Compound & Space group & Functional & Remark & r²SCAN barrier height Eb for dissociative chemisorption of gaseous H₂O [eV] \\
\hline
MnN(001) slab & P4 & r2SCAN meta-GGA & on the second side of (001), with the saddle 0.28 eV below the gas & 0.00 \\